Computed values

crystal & space group & system & functional & remark & result \\
\hline
La3Y2Sn3 & P6_3/mcm, #193 & neutral Y on the Sn site, 32 atoms per supercell, pure elements as reference & HSE06 & doubtful: it includes the strain energy of another functional's geometry & ΔEf 3.3 eV \\
Mg6ZnO7 & I4/mmm, #139 & - & PBEsol & - & VRH shear modulus G 117.4 GPa; VRH Young's modulus 284.5 GPa; elastic stiffness c11 332.0 GPa; elastic stiffness c12 59.64 GPa \\
ordered CdSe0.5Te0.5 & Cm, #8 & (010) surface plane, film thickness 11.1 Å & HISS & - & computed direct gap Eg,dir 2.380 eV \\
YIrSi & Pnma, #62 & - & HSE06 & - & density of states within about 0.4 eV of the Fermi energy 0.259 states/eV per atom \\
Ti5CuAl4 & P4/mmm, #123 & - & HSE06 & - & density of states within about 0.2 eV of the Fermi energy 0.550 states/eV per atom \\
SrPtIn & P2_13, #198 & - & PBEsol & - & lowest Γ-point phonon frequency excluding acoustic modes (imaginary reported as negative) 38.19 cm^-1 \\
LaPtGeSi & P2_1/m, #11 & - & HSE06 & - & density of states within about 0.2 eV of the Fermi energy 0.294 states/eV per atom \\
Sc4Ir2Si & R-3m, #166 & (10-11) surface plane, film thickness 15.4 Å & vdW-DF-cx & doubtful: it includes the strain energy of another functional's geometry & surface energy 2.0 J/m² \\